First-principles data

triclinic ZnSnO₂ (P1̄, No. 2), (001) surface, 13.3 Å thick layer
functional: HLE16
electron affinity: 3.95 eV

monoclinic PbLi₂GeS₃Se (Cm, No. 8)
functional: EV93
electron effective mass m*: 0.44 m_0